Relaxed structures from a DFT study of interstitial B at the 30° Shockley partial in C (Fd-3m)

They can include metastable forms and reference structures, such as a clean host or a free molecule. Learned potentials proposed many of the starting structures, and made any amorphous part.

The defect in the dipole's cell (BC576, charge +1), relaxed in r2SCAN:
577
Lattice="13.4648 -12.3769 0.6472 12.7765 12.3769 -0.4994 0 0 10.0687" pbc="T T T"
C 7.85 5.922 -0.19
C 10.81 3.855 -0.062
C 16.619 4.38 -0.064
C 12.251 5.914 -0.06
C 16.608 5.912 -0.079
C 9.317 6.442 -0.132
C 13.706 6.424 -0.051
C 18.053 6.429 -0.12
C 9.325 8.006 -0.127
C 10.803 8.502 -0.066
C 9.401 1.784 -0.024
C 13.773 1.801 0.018
C 10.846 2.312 -0.017
C 15.209 2.319 0
C 15.179 3.859 -0.036
C 12.263 4.371 -0.046
C 13.714 7.964 -0.04
C 15.166 8.471 -0.044
C 10.84 10.047 -0.021
C 15.192 10.01 -0.009
C 12.325 10.554 0.018
C 8.116 -0.292 0.136
C 12.395 -0.26 0.09
C 9.507 0.239 0.079
C 13.827 0.257 0.073
C 8.14 -1.853 0.21
C 16.826 -1.794 0.181
C 6.733 -3.941 0.318
C 6.733 -2.455 0.307
C 5.277 -4.431 0.379
C 19.834 -3.84 0.367
C 19.813 -2.271 0.351
C 3.851 -1.861 0.469
C 21.311 -1.787 0.566
C 3.891 -0.282 0.563
C 2.514 0.251 0.626
C 2.637 1.816 0.744
C 25.893 -0.254 0.759
C 24.477 0.288 0.785
C 4.133 2.316 0.805
C 4.162 3.862 0.864
C 21.306 -0.215 1.013
C 21.672 2.388 1.013
C 21.683 3.92 1.024
C 5.642 4.356 0.974
C 7.114 6.442 1.033
C 8.604 3.843 1.133
C 18.779 4.424 1.136
C 18.777 5.938 1.123
C 6.027 -0.437 1.205
C 7.182 1.744 1.154
C 20.21 1.911 1.169
C 8.637 2.295 1.185
C 17.364 2.344 1.23
C 13 3.857 1.226
C 17.344 3.881 1.191
C 10.066 4.368 1.17
C 14.446 4.371 1.22
C 10.056 5.918 1.151
C 14.434 5.909 1.206
C 11.519 6.43 1.188
C 15.882 6.422 1.191
C 11.529 7.977 1.201
C 15.885 7.954 1.196
C 12.994 8.483 1.225
C 14.563 -0.256 1.347
C 11.655 0.254 1.338
C 15.985 0.265 1.33
C 11.591 1.797 1.269
C 15.938 1.811 1.268
C 13.033 2.315 1.264
C 13.029 10.026 1.267
C 14.49 10.538 1.275
C 11.769 -10.523 1.392
C 13.223 -10.018 1.391
C 13.248 -8.475 1.436
C 13.229 -3.857 1.447
C 13.193 -2.317 1.414
C 10.285 -1.813 1.423
C 14.632 -1.801 1.408
C 10.225 -0.27 1.364
C 18.826 -0.219 1.379
C 7.347 0.203 1.353
C 14.707 -7.971 1.45
C 10.356 -7.948 1.483
C 10.353 -6.418 1.491
C 14.712 -6.428 1.469
C 11.801 -5.906 1.468
C 16.172 -5.921 1.498
C 11.785 -4.371 1.458
C 16.157 -4.375 1.488
C 8.883 -3.878 1.504
C 17.616 -3.858 1.526
C 8.858 -2.342 1.47
C 17.576 -2.312 1.486
C 19.023 -1.764 1.519
C 19.112 -6.456 1.614
C 7.452 -5.928 1.575
C 7.447 -4.412 1.566
C 6.008 -1.91 1.554
C 20.115 0.429 1.617
C 20.581 -4.37 1.668
C 4.554 -3.918 1.661
C 4.571 -2.394 1.674
C 22.064 -3.868 1.766
C 22.098 -2.32 1.818
C 4.74 0.212 1.796
C 23.598 -1.811 1.889
C 1.787 -0.27 1.863
C 0.371 0.262 1.897
C 23.72 -0.25 2.005
C 22.335 0.293 2.085
C 4.866 1.764 2.059
C 22.39 1.858 2.208
C 6.385 2.246 2.302
C 6.383 3.82 2.282
C 7.855 4.352 2.349
C 20.958 4.425 2.311
C 7.85 5.913 2.327
C 19.495 2.461 2.403
C 19.497 3.944 2.38
C 16.607 5.915 2.441
C 9.322 6.427 2.388
C 18.053 6.434 2.402
C 9.332 7.976 2.396
C 9.392 1.783 2.496
C 13.773 1.802 2.538
C 18.081 1.849 2.493
C 10.843 2.31 2.501
C 15.208 2.321 2.521
C 10.808 3.853 2.456
C 15.178 3.861 2.484
C 12.263 4.37 2.472
C 16.618 4.383 2.457
C 12.251 5.914 2.458
C 13.707 6.424 2.466
C 13.715 7.965 2.477
C 10.806 8.49 2.457
C 15.17 8.473 2.473
C 10.842 10.034 2.505
C 15.202 10.015 2.506
C 12.318 10.548 2.54
C 13.921 -10.547 2.634
C 12.399 -0.259 2.609
C 16.698 -0.248 2.619
C 9.467 0.241 2.61
C 13.828 0.258 2.593
C 18.078 0.278 2.582
C 11.054 -10.009 2.679
C 15.391 -10.035 2.657
C 11.072 -8.47 2.718
C 15.426 -8.492 2.708
C 12.524 -7.962 2.706
C 12.526 -6.423 2.721
C 13.979 -5.914 2.723
C 13.963 -4.373 2.714
C 11.053 -3.862 2.717
C 15.414 -3.862 2.726
C 11.021 -2.323 2.684
C 15.373 -2.32 2.69
C 8.117 -1.834 2.732
C 12.455 -1.803 2.661
C 16.813 -1.797 2.7
C 8.024 -0.3 2.664
C 16.898 -7.991 2.755
C 8.182 -6.434 2.808
C 16.906 -6.441 2.773
C 9.626 -5.914 2.763
C 18.375 -5.932 2.836
C 9.614 -4.383 2.75
C 18.367 -4.371 2.818
C 6.713 -3.897 2.841
C 6.699 -2.353 2.829
C 5.274 -4.419 2.9
C 19.841 -3.845 2.879
C 19.834 -2.276 2.859
C 3.884 -1.86 2.983
C 21.379 -1.794 3.062
C 3.99 -0.303 3.066
C 2.551 0.245 3.123
C 20.235 0.43 3.212
C 25.863 -0.261 3.28
C 21.569 -0.235 3.3
C 24.442 0.27 3.314
C 2.642 1.81 3.254
C 4.136 2.307 3.317
C 4.162 3.857 3.377
C 21.677 2.39 3.515
C 21.688 3.913 3.539
C 5.641 4.351 3.489
C 7.112 6.434 3.548
C 20.249 1.906 3.578
C 18.78 5.932 3.647
C 7.161 1.737 3.681
C 8.63 2.289 3.705
C 8.601 3.839 3.651
C 13 3.857 3.745
C 17.348 3.878 3.713
C 10.066 4.363 3.689
C 14.446 4.371 3.739
C 18.786 4.414 3.66
C 10.057 5.91 3.671
C 14.433 5.909 3.725
C 11.52 6.427 3.708
C 15.881 6.42 3.709
C 11.531 7.973 3.721
C 15.883 7.952 3.716
C 12.995 8.482 3.744
C 18.938 -0.22 3.802
C 11.659 0.254 3.849
C 11.593 1.797 3.786
C 15.942 1.809 3.791
C 13.034 2.315 3.782
C 17.37 2.34 3.751
C 13.029 10.026 3.784
C 14.491 10.538 3.789
C 11.75 -10.54 3.909
C 13.208 -10.025 3.908
C 13.192 -2.318 3.933
C 10.286 -1.813 3.935
C 14.631 -1.802 3.927
C 10.232 -0.269 3.873
C 14.563 -0.257 3.874
C 7.271 0.201 3.937
C 15.986 0.263 3.856
C 13.239 -8.482 3.952
C 10.353 -7.955 3.998
C 14.701 -7.974 3.967
C 10.353 -6.423 4.007
C 14.709 -6.431 3.985
C 11.799 -5.91 3.985
C 16.171 -5.923 4.014
C 11.784 -4.373 3.975
C 16.157 -4.376 4.003
C 8.884 -3.881 4.015
C 13.228 -3.859 3.964
C 17.618 -3.859 4.038
C 8.86 -2.343 3.981
C 17.584 -2.308 3.993
C 19.05 -1.769 4.014
C 19.11 -6.462 4.129
C 7.455 -5.937 4.083
C 7.449 -4.417 4.072
C 20.579 -4.384 4.182
C 4.55 -3.921 4.185
C 4.561 -2.401 4.211
C 5.982 -1.907 4.163
C 22.066 -3.892 4.278
C 22.089 -2.36 4.31
C 23.592 -1.824 4.42
C 1.791 -0.272 4.368
C 4.662 0.218 4.376
C 0.366 0.262 4.404
C 5.972 -0.435 4.525
C 23.697 -0.262 4.561
C 22.287 0.274 4.621
C 4.846 1.773 4.587
C 22.369 1.838 4.738
C 6.378 2.257 4.822
C 6.379 3.823 4.801
C 20.966 4.41 4.828
C 7.85 5.912 4.846
C 19.545 2.349 4.903
C 19.525 3.89 4.892
C 7.854 4.352 4.868
C 9.323 6.424 4.906
C 18.054 6.427 4.919
C 9.333 7.968 4.911
C 9.401 1.784 5.011
C 18.123 1.823 5.002
C 10.846 2.312 5.019
C 15.211 2.319 5.039
C 10.81 3.854 4.975
C 15.18 3.859 5.002
C 12.263 4.37 4.99
C 16.621 4.378 4.975
C 12.251 5.912 4.976
C 16.609 5.911 4.959
C 13.706 6.423 4.984
C 13.714 7.963 4.995
C 10.806 8.49 4.978
C 15.166 8.47 4.99
C 10.841 10.04 5.028
C 15.191 10.009 5.024
C 13.918 -10.548 5.146
C 12.395 -0.26 5.129
C 16.76 -0.253 5.118
C 9.507 0.239 5.114
C 13.828 0.256 5.114
C 18.2 0.286 5.068
C 13.774 1.8 5.057
C 12.321 10.552 5.059
C 11.042 -10.02 5.198
C 15.391 -10.037 5.17
C 11.067 -8.476 5.234
C 15.425 -8.494 5.222
C 12.521 -7.965 5.222
C 12.525 -6.425 5.237
C 13.979 -5.914 5.239
C 13.965 -4.373 5.231
C 11.051 -3.862 5.234
C 15.417 -3.861 5.241
C 11.019 -2.323 5.201
C 15.381 -2.317 5.204
C 8.14 -1.853 5.245
C 12.454 -1.804 5.179
C 16.83 -1.797 5.21
C 8.115 -0.292 5.171
C 16.897 -7.995 5.27
C 8.182 -6.438 5.325
C 16.904 -6.445 5.289
C 9.625 -5.916 5.279
C 9.612 -4.384 5.267
C 18.36 -4.384 5.333
C 6.733 -2.455 5.341
C 18.37 -5.939 5.351
C 5.278 -4.431 5.417
C 6.733 -3.942 5.353
C 19.824 -3.867 5.39
C 19.805 -2.318 5.359
C 3.851 -1.861 5.501
C 21.306 -1.854 5.495
C 21.298 -0.37 5.532
C 3.89 -0.283 5.59
C 2.513 0.251 5.651
C 25.872 -0.257 5.8
C 24.441 0.286 5.849
C 2.635 1.816 5.774
C 4.132 2.315 5.837
C 4.16 3.86 5.896
C 5.64 4.354 6.008
C 20.278 1.843 6.149
C 21.697 2.36 6.056
C 21.691 3.903 6.06
C 7.111 6.436 6.066
C 6.026 -0.437 6.237
C 20.288 0.324 6.184
C 7.182 1.745 6.189
C 8.637 2.295 6.221
C 8.604 3.843 6.169
C 17.357 3.868 6.224
C 10.066 4.368 6.209
C 18.795 4.394 6.168
C 10.056 5.917 6.191
C 14.435 5.909 6.242
C 18.785 5.922 6.157
C 11.52 6.429 6.226
C 15.883 6.42 6.226
C 11.53 7.975 6.239
C 15.886 7.953 6.231
C 11.592 1.797 6.305
C 15.956 1.805 6.302
C 13.035 2.314 6.3
C 17.388 2.328 6.263
C 13.001 3.856 6.262
C 14.448 4.37 6.256
C 12.996 8.482 6.261
C 13.034 10.024 6.301
C 14.495 10.538 6.306
C 11.752 -10.527 6.429
C 13.213 -10.021 6.424
C 13.196 -2.317 6.449
C 14.639 -1.801 6.442
C 10.225 -0.27 6.399
C 14.581 -0.258 6.384
C 18.928 -0.253 6.38
C 7.346 0.203 6.387
C 11.656 0.253 6.374
C 16.02 0.262 6.364
C 13.244 -8.478 6.468
C 10.356 -7.954 6.516
C 14.704 -7.973 6.483
C 10.353 -6.422 6.523
C 14.71 -6.43 6.502
C 11.801 -5.908 6.501
C 16.171 -5.924 6.53
C 11.785 -4.371 6.491
C 16.157 -4.378 6.52
C 8.883 -3.88 6.537
C 13.231 -3.857 6.48
C 8.858 -2.343 6.504
C 17.58 -2.318 6.509
C 10.285 -1.813 6.457
C 19.031 -1.796 6.536
C 19.109 -6.461 6.647
C 7.454 -5.935 6.604
C 7.448 -4.416 6.597
C 17.614 -3.865 6.555
C 6.007 -1.909 6.587
C 20.574 -4.382 6.698
C 4.555 -3.918 6.696
C 4.571 -2.394 6.708
C 22.064 -3.882 6.78
C 22.075 -2.349 6.801
C 4.74 0.213 6.827
C 23.58 -1.793 6.932
C 1.804 -0.27 6.886
C 0.401 0.264 6.92
C 23.744 -0.214 7.118
C 4.867 1.765 7.092
C 22.422 1.94 7.311
C 6.386 2.247 7.337
C 6.383 3.822 7.317
C 20.961 4.429 7.339
C 19.538 2.368 7.432
C 19.522 3.899 7.407
C 7.855 4.355 7.386
C 7.849 5.92 7.364
C 9.317 6.44 7.427
C 18.057 6.427 7.433
C 9.325 8.002 7.429
C 9.392 1.783 7.531
C 18.121 1.823 7.523
C 10.843 2.31 7.537
C 10.808 3.854 7.492
C 15.183 3.858 7.516
C 12.263 4.37 7.507
C 16.625 4.376 7.488
C 12.251 5.914 7.493
C 16.611 5.91 7.473
C 13.707 6.424 7.501
C 13.716 7.965 7.512
C 10.804 8.501 7.491
C 15.172 8.474 7.507
C 10.838 10.048 7.534
C 15.206 10.016 7.539
C 12.403 -0.26 7.642
C 16.76 -0.252 7.647
B 21.155 -0.25 7.582
C 9.467 0.241 7.644
C 13.837 0.256 7.625
C 18.189 0.277 7.618
C 22.489 0.482 7.645
C 13.779 1.8 7.571
C 15.216 2.317 7.552
C 12.335 10.551 7.57
C 13.933 -10.542 7.662
C 11.079 -9.964 7.729
C 15.397 -10.032 7.687
C 15.429 -8.49 7.741
C 12.534 -7.946 7.74
C 13.968 -4.369 7.748
C 11.054 -3.861 7.75
C 11.022 -2.322 7.717
C 15.384 -2.316 7.724
C 12.457 -1.803 7.695
C 16.834 -1.796 7.731
C 8.023 -0.3 7.698
C 11.09 -8.445 7.756
C 16.899 -7.991 7.788
C 8.181 -6.433 7.837
C 12.533 -6.414 7.754
C 16.905 -6.442 7.807
C 9.627 -5.912 7.794
C 13.984 -5.908 7.756
C 9.614 -4.383 7.783
C 15.419 -3.858 7.759
C 8.117 -1.834 7.766
C 18.371 -5.935 7.87
C 5.275 -4.422 7.932
C 18.361 -4.381 7.852
C 6.714 -3.899 7.873
C 19.822 -3.858 7.91
C 6.699 -2.354 7.862
C 19.805 -2.31 7.87
C 21.276 -1.797 7.937
C 3.886 -1.859 8.017
C 3.996 -0.302 8.099
C 2.563 0.247 8.155
C 25.949 -0.259 8.306
C 24.594 0.273 8.339
C 2.649 1.812 8.287
C 4.139 2.309 8.351
C 4.165 3.86 8.411
C 5.643 4.356 8.524
C 21.681 2.49 8.563
C 21.681 3.971 8.583
C 7.114 6.448 8.585
C 7.16 1.738 8.716
C 20.261 1.931 8.681
C 8.63 2.29 8.74
C 8.6 3.842 8.686
C 17.353 3.87 8.741
C 10.064 4.368 8.724
C 18.79 4.399 8.687
C 10.054 5.92 8.705
C 18.783 5.925 8.673
C 11.519 6.431 8.741
C 15.882 6.42 8.741
C 15.884 7.952 8.749
C 20.301 0.401 8.784
C 11.593 1.797 8.818
C 15.95 1.806 8.819
C 13.035 2.315 8.814
C 17.38 2.332 8.781
C 13.001 3.856 8.777
C 14.447 4.37 8.771
C 14.434 5.908 8.757
C 11.529 7.978 8.752
C 12.996 8.484 8.777
C 13.035 10.026 8.816
C 14.498 10.539 8.824
C 11.808 -10.51 8.94
C 13.239 -10.006 8.942
C 10.232 -0.269 8.906
C 14.575 -0.257 8.9
C 18.935 -0.212 8.934
C 11.659 0.253 8.881
C 16.007 0.262 8.883
C 13.256 -8.466 8.986
C 14.711 -7.965 9.001
C 10.362 -7.927 9.035
C 10.358 -6.407 9.042
C 14.715 -6.424 9.02
C 11.804 -5.899 9.019
C 16.174 -5.918 9.049
C 11.787 -4.367 9.009
C 16.161 -4.372 9.04
C 8.884 -3.88 9.048
C 13.231 -3.854 8.998
C 8.86 -2.343 9.015
C 13.196 -2.315 8.966
C 17.591 -2.306 9.034
C 10.287 -1.813 8.968
C 14.637 -1.8 8.959
C 7.27 0.201 8.972
C 7.454 -5.935 9.114
C 7.448 -4.416 9.104
C 17.621 -3.856 9.076
C 19.056 -1.764 9.063
C 19.112 -6.455 9.165
C 20.574 -4.358 9.217
C 4.551 -3.921 9.217
C 4.561 -2.401 9.244
C 5.982 -1.906 9.198
C 22.585 0.477 9.189
C 22.049 -3.828 9.306
C 22.061 -2.228 9.324
C 23.592 -1.776 9.435
C 1.814 -0.27 9.407
C 4.662 0.219 9.413
C 0.408 0.265 9.44
C 23.823 -0.217 9.545
C 5.972 -0.434 9.561
C 4.846 1.774 9.622
C 21.359 0.161 9.741
C 22.433 1.968 9.733
C 6.38 3.826 9.835
C 6.378 2.259 9.857
C 19.511 3.914 9.939
C 7.854 4.357 9.902
C 20.955 4.44 9.869
C 18.102 1.834 10.045
C 19.518 2.385 9.97
C 18.158 0.287 10.143
C 13.938 -10.541 10.182
C 11.095 -9.965 10.232
C 15.401 -10.033 10.207
C 11.019 -2.321 10.235
C 15.38 -2.316 10.24
C 12.454 -1.803 10.212
C 16.738 -0.248 10.163
C 15.431 -8.489 10.258
C 11.09 -8.44 10.271
C 16.901 -7.99 10.306
C 12.536 -7.946 10.258
C 12.533 -6.413 10.273
C 16.908 -6.439 10.325
C 9.625 -5.907 10.316
C 13.984 -5.907 10.275
C 9.612 -4.379 10.302
C 13.967 -4.369 10.266
C 11.052 -3.859 10.268
C 15.418 -3.858 10.277
C 8.177 -6.421 10.365
C 18.375 -5.93 10.388
C 18.365 -4.37 10.373
